Simulation summary

At the LAK on r2SCAN geometries level, an O atom (bonded to 1 Ga and 3 Zn; 2.87 Å from the defect) at an O vacancy (charge 0; the missing O was bonded to 3 In and 1 Ga; nearest metals Ga at 1.4 Å, In at 1.9 Å, In at 2.2 Å, In at 2.6 Å and Ga at 3.4 Å) in a-InGaZnO4 (remark: such values missed their lab check; a learned potential made the glass) shows a ¹⁷O quadrupolar coupling constant C_Q of -3.23 MHz.
According to CCSD(T)//ωB97X-D3(BJ), the gas-phase dissociative ionization e⁻ + Te(SiMe3) → Te⁺ + SiMe3 + 2 e⁻ (remark: not checked against measurements) has a reaction threshold energy from thermochemistry at 0 K of 11.70 eV.
According to rev-vdW-DF2, RhF(ads) on I-precovered Rh(111) with an I areal density of 4.0 × 10^14 cm⁻² (1.01 nm² cell) has a nearest-neighbour distance from adsorbate Rh to surface Rh of 2.48 Å and an internal Rh-F bond length of the adsorbate of 1.93 Å.
According to r2SCAN meta-GGA, Mo (Im-3m) (in shear on (123) along [11-1], other stresses relaxed) has a strain perpendicular to the slip plane at a shear strain of 21% of 4.9 %, a strain perpendicular to the slip plane at a shear strain of 24.5% of 5.7 %, a strain perpendicular to the slip plane at a shear strain of 26.2% of 6.0 % and a strain perpendicular to the slip plane at a shear strain of 28% of 6.3 %.
According to r2SCAN + Boltzmann transport with a constant mean free path, CuHf2Ge4 (Cmcm) (r2SCAN structure, axes c < a < b) (remark: not checked against measurements) has a transverse Lorentz-force magnetoresistance Δρ/ρ (mean over three axes, B × MFP = 100 T nm) of 3.9 %, a transverse Lorentz-force magnetoresistance Δρ/ρ (mean over three axes, B × MFP = 1000 T nm) of 84 %, an orbital Δρ/ρ (B ∥ I, three-axis average, Bℓ = 100 T nm) of 2.0 % and an orbital Δρ/ρ (B ∥ I, three-axis average, Bℓ = 1000 T nm) of 24 %.
At the r2SCAN meta-GGA level, the hcp Ru(0001) / C40 VSi2(0001) junction (listed from the bottom up, matched at 3:1 surface cells, strained by up to 1.7%, close-packed rows parallel) (remark: an idealized interface) shows a net sheet charge density of the lower Ru (Bader partitioning) of -4.9 e/nm² and a Bader net charge per unit area, upper VSi2 of 4.9 e/nm².
According to DFT-LDA, rutile TiO2 with 2 Lu_Ti and 1 V_O per 12-f.u. cell (lowest arrangement found, stress-free, space group Pm, the ideal rutile cell's axes a ≤ b) (remark: not checked against measurements; the rutile cell can't hold a distortion that may lower it) has a cell length a of 4.614 Å, a cell parameter along the b axis of 4.614 Å, a c-axis lattice constant of 3.027 Å, a V/Z of 32.18 Å³ and a maximum lattice angle deviation from 90° of 3.2 °.
At the r2SCAN meta-GGA level, Au in an interstitial position in diamond cubic Si (Fd-3m) (remark: the spin is unsure; a lower state may be missing) shows an unpaired-spin count for q = +1 of 0.0, an unpaired-spin count for q = 0 of 1 and an Au site-projected magnetic moment inside the PAW augmentation sphere, defect charge 0 of 0.10 μ_B.